Relaxed structures from a DFT study of the reaction C5H7O2* + H* → Hacac at a full inhibitor layer of acetylacetone (enol) (bound by Hacac + OH* → C5H7O2* + H2O; 2.5 per nm²) on a disordered RuO2 layer on Ru(0001), with 3.8 OH per nm² (a model of ruthenium's native oxide)

They can include metastable forms and reference structures, such as a clean host or a free molecule. Learned potentials proposed many of the starting structures, and made any amorphous part.

A slab (C15H22O37Ru91, net moment 4.1 μB), relaxed in r2SCAN+rVV10 with the first 25 atoms held:
165
Lattice="13.485 0 0 -6.7425 11.6784 0 0 0 30" pbc="T T F"
Ru 1.348 0.779 6
Ru 4.045 0.779 6
Ru 6.742 0.779 6
Ru 9.439 0.779 6
Ru 12.136 0.779 6
Ru 0 3.114 6
Ru 2.697 3.114 6
Ru 5.394 3.114 6
Ru 8.091 3.114 6
Ru 10.788 3.114 6
Ru -1.349 5.45 6
Ru 1.348 5.45 6
Ru 4.045 5.45 6
Ru 6.742 5.45 6
Ru 9.439 5.45 6
Ru -2.697 7.786 6
Ru 0 7.786 6
Ru 2.697 7.786 6
Ru 5.394 7.786 6
Ru 8.091 7.786 6
Ru -4.046 10.121 6
Ru -1.349 10.121 6
Ru 1.348 10.121 6
Ru 4.045 10.121 6
Ru 6.742 10.121 6
Ru 5.393 1.561 8.023
Ru 1.347 3.884 8.031
Ru 9.434 3.871 8.03
Ru -2.685 6.246 8.026
Ru -0.016 6.247 8.023
Ru 2.727 6.232 8.036
Ru 8.073 6.252 8.041
Ru -4.046 8.556 8.031
Ru 1.351 8.573 8.03
Ru 6.746 8.552 8.036
Ru -5.372 10.916 8.037
Ru 5.373 10.912 8.047
Ru 8.099 1.541 8.076
Ru 0.005 1.565 8.052
Ru 2.686 1.567 8.062
Ru 10.768 1.55 8.076
Ru -1.359 3.893 8.07
Ru 4.039 3.899 8.065
Ru 6.756 3.88 8.051
Ru 5.398 6.218 8.06
Ru -1.346 8.576 8.066
Ru 4.075 8.585 8.069
Ru -2.71 10.89 8.058
Ru -0.023 10.891 8.063
Ru 2.702 10.885 8.1
Ru 1.34 5.498 10.017
Ru 9.424 5.451 10.021
Ru 6.79 10.235 10.033
Ru 1.314 0.821 10.143
Ru 6.702 0.752 10.123
Ru 12.176 0.811 10.148
Ru 4.064 0.852 10.104
Ru 5.392 3.096 10.097
Ru 8.095 3.055 10.121
Ru 10.708 3.063 10.136
Ru 0.03 3.151 10.1
Ru 4.099 5.435 10.144
Ru 6.765 5.392 10.1
Ru -1.354 5.578 10.135
Ru -2.698 7.766 10.138
Ru 0.019 7.779 10.113
Ru 2.763 7.783 10.096
Ru 1.222 10.042 10.142
Ru -4.072 10.122 10.102
Ru 9.43 0.866 10.226
Ru 2.627 3.156 10.15
Ru 5.407 7.677 10.166
Ru 8.187 7.782 10.16
Ru 4.224 10.038 10.248
Ru -1.38 10.114 10.197
O -1.362 4.022 11.399
O 2.613 10.727 11.356
O 9.054 2.194 11.949
O 9.501 5.108 11.933
O 4.109 1.179 12.016
O 1.213 5.842 11.958
O 6.712 0.596 12.081
O 1.175 0.972 12.135
O 11.919 1.105 12.122
O 6.802 5.043 12.106
O 5.619 7.371 12.102
O 3.048 7.838 12.067
O -2.396 10.149 12.056
O 2.395 3.288 12.162
O 8.436 7.681 12.182
Ru 6.764 8.907 12.229
O 4.997 9.916 12.191
Ru 6.401 11.317 12.326
Ru -3.98 11.528 12.301
Ru 4.278 3.124 12.409
O 4.196 5.173 12.369
Ru 7.102 2.509 12.586
Ru -0.203 7.308 12.597
Ru 1.781 9.196 12.608
Ru -2.207 5.462 12.679
Ru -0.529 10.43 12.744
Ru -2.924 8.139 12.763
O -5.527 10.308 12.832
Ru 0.973 4.352 13.182
Ru 8.214 5.852 13.175
Ru 2.698 6.258 13.241
Ru 5.752 6.035 13.483
O -1.203 8.612 13.545
O 5.532 2.702 13.634
Ru 11.87 2.151 13.736
O -0.505 5.658 13.677
O 0.097 2.848 13.826
O 8.087 3.889 13.8
O 10.964 3.868 13.83
O -3.361 6.551 13.826
O 1.341 7.65 13.769
O 0.983 10.348 13.812
Ru 9.49 2.538 14.074
O -3.657 9.404 14.204
O 3.019 0.472 14.268
O 10.583 0.96 14.342
O 4.202 6.927 14.403
O 7.191 6.908 14.417
O 2.25 4.85 14.464
O 7.904 1.332 14.55
H 5.548 0.618 15.024
O 5.542 4.84 15.1
H 3.982 6.557 15.339
C 2.699 0.234 15.479
C -3.862 9.431 15.456
C 7.483 1.134 15.743
H -0.318 10.976 15.819
C 6.203 0.368 15.861
H 1.651 2.041 15.851
H 8.033 4.56 15.878
H 8.876 7.507 15.892
O 9.855 2.944 15.989
H -2.875 7.653 16.077
C -4.133 10.657 16.087
H 3.363 2.123 16.208
C 2.481 1.48 16.29
C 5.939 4.818 16.322
C -3.82 8.17 16.253
O 3.279 6.058 16.577
C 7.39 4.953 16.659
H 5.695 0.585 16.799
H 7.601 6.019 16.769
C 8.15 1.543 16.9
C 9.277 2.359 16.97
H -4.359 10.634 17.144
H 2.272 1.268 17.338
H -3.954 8.364 17.315
C 5.03 4.678 17.369
C 3.708 5.205 17.379
H 7.6 4.474 17.615
H 7.731 1.209 17.84
H 1.981 4.179 18.03
C 9.902 2.665 18.298
H 5.412 4.302 18.311
H 10.863 2.15 18.358
H 10.104 3.734 18.368
C 2.775 4.779 18.484
H 2.301 5.654 18.929
H 9.277 2.344 19.128
H 3.268 4.183 19.251
